Calculations on trigonal AgNi2S3 (space group P-3m1, no. 164) with r2SCAN yield a silver 4d density of states at the Fermi energy per eV per silver atom of 0.020, a nickel 3d density of states at the Fermi energy per eV per nickel atom of 0.055 and a sulfur 3p density of states at the Fermi energy per eV per sulfur atom of 0.043.

Calculations on orthorhombic HfPV (space group Pnma, no. 62) with r2SCAN yield a hafnium 5d density of states at the Fermi energy per eV per hafnium atom of 0.41, a vanadium 3d density of states at the Fermi energy per eV per vanadium atom of 0.69 and a phosphorus 3p density of states at the Fermi energy per eV per phosphorus atom of 0.063.

With r2SCAN, we obtain for tetragonal AlBaPdSi2 (space group I-4m2, no. 119) a barium 5d density of states at the Fermi energy per eV per barium atom of 0.38, a palladium 4d density of states at the Fermi energy per eV per palladium atom of 0.21, an aluminum 3p density of states at the Fermi energy per eV per aluminum atom of 0.086 and a silicon 3p density of states at the Fermi energy per eV per silicon atom of 0.26.

Calculations on hexagonal PdSb2Y2 (space group P63mc, no. 186) with r2SCAN+rVV10 yield an yttrium 4d density of states at the Fermi energy per eV per yttrium atom of 0.13, a palladium 4d density of states at the Fermi energy per eV per palladium atom of 0.056, an antimony 5s density of states at the Fermi energy per eV per antimony atom of 0.001 and an antimony 5p density of states at the Fermi energy per eV per antimony atom of 0.035.

With r2SCAN, we obtain for tetragonal AlGa2Ti (space group I4/mmm, no. 139) a titanium 3d density of states at the Fermi energy per eV per titanium atom of 1.00, a gallium 4s density of states at the Fermi energy per eV per gallium atom of 0.011, a gallium 4p density of states at the Fermi energy per eV per gallium atom of 0.13 and an aluminum 3p density of states at the Fermi energy per eV per aluminum atom of 0.089.

Calculations on monoclinic PdPtSe4 (space group C2/m, no. 12) with r2SCAN+rVV10 yield a palladium 4d density of states at the Fermi energy per eV per palladium atom of 0.38, a platinum 5d density of states at the Fermi energy per eV per platinum atom of 0.15 and a selenium 4p density of states at the Fermi energy per eV per selenium atom of 0.31.

Calculations on trigonal Co2Fe7 (space group P-3m1, no. 164) with r2SCAN yield an iron 3d density of states at the Fermi energy per eV per iron atom of 0.28 and a cobalt 3d density of states at the Fermi energy per eV per cobalt atom of 0.21.

With r2SCAN, we obtain for Ti4Ta2Al3N3 (space group C2/c) a titanium 3d density of states at the Fermi energy per eV per titanium atom of 0.52, a tantalum 5d density of states at the Fermi energy per eV per tantalum atom of 0.43, an aluminum 3p density of states at the Fermi energy per eV per aluminum atom of 0.080 and a nitrogen 2p density of states at the Fermi energy per eV per nitrogen atom of 0.064.

With r2SCAN+rVV10, we obtain for tetragonal Ba4MnSb4 (space group P42/nmc, no. 137) a barium 5d density of states at the Fermi energy per eV per barium atom of 0.24, a manganese 3d density of states at the Fermi energy per eV per manganese atom of 0.19, an antimony 5s density of states at the Fermi energy per eV per antimony atom of 0.011 and an antimony 5p density of states at the Fermi energy per eV per antimony atom of 0.75.

Calculations on tetragonal Fe2Mn (space group I41/amd, no. 141) with r2SCAN yield a manganese 3d density of states at the Fermi energy per eV per manganese atom of 0.20 and an iron 3d density of states at the Fermi energy per eV per iron atom of 0.31.

Calculations on orthorhombic Ga2Ni3Rh3 (space group Pmmm, no. 47) with r2SCAN yield a nickel 3d density of states at the Fermi energy per eV per nickel atom of 1.00, a rhodium 4d density of states at the Fermi energy per eV per rhodium atom of 0.63, a gallium 4s density of states at the Fermi energy per eV per gallium atom of 0.024 and a gallium 4p density of states at the Fermi energy per eV per gallium atom of 0.091.

With r2SCAN, we obtain for orthorhombic N2PdTi4 (space group Cmcm, no. 63) a titanium 3d density of states at the Fermi energy per eV per titanium atom of 0.80, a palladium 4d density of states at the Fermi energy per eV per palladium atom of 0.37 and a nitrogen 2p density of states at the Fermi energy per eV per nitrogen atom of 0.066.

Calculations on tetragonal BaGeSiZn2 (space group I4mm, no. 107) with r2SCAN yield a barium 5d density of states at the Fermi energy per eV per barium atom of 0.14, a zinc 3d density of states at the Fermi energy per eV per zinc atom of 0.007, a germanium 4s density of states at the Fermi energy per eV per germanium atom of 0.013, a germanium 4p density of states at the Fermi energy per eV per germanium atom of 0.21 and a silicon 3p density of states at the Fermi energy per eV per silicon atom of 0.20.

Calculations on monoclinic GaPSbSr2 (space group P21/m, no. 11) with r2SCAN+rVV10 yield a strontium 4d density of states at the Fermi energy per eV per strontium atom of 0.39, a gallium 4s density of states at the Fermi energy per eV per gallium atom of 0.13, a gallium 4p density of states at the Fermi energy per eV per gallium atom of 0.50, an antimony 5s density of states at the Fermi energy per eV per antimony atom of 0.053, an antimony 5p density of states at the Fermi energy per eV per antimony atom of 0.32 and a phosphorus 3p density of states at the Fermi energy per eV per phosphorus atom of 0.20.

With r2SCAN+rVV10, we obtain for monoclinic Eu11Sb12Zn6 (space group C2/m, no. 12) a europium 5d density of states at the Fermi energy per eV per europium atom of 0.10, a europium 4f density of states at the Fermi energy per eV per europium atom of 0.25, a zinc 3d density of states at the Fermi energy per eV per zinc atom of 0.002, an antimony 5s density of states at the Fermi energy per eV per antimony atom of 0.004 and an antimony 5p density of states at the Fermi energy per eV per antimony atom of 0.064.

Calculations on tetragonal Ru5Sc2Si2Ta (space group P4/mbm, no. 127) with r2SCAN yield a scandium 3d density of states at the Fermi energy per eV per scandium atom of 0.30, a tantalum 5d density of states at the Fermi energy per eV per tantalum atom of 0.23, a ruthenium 4d density of states at the Fermi energy per eV per ruthenium atom of 0.44 and a silicon 3p density of states at the Fermi energy per eV per silicon atom of 0.19.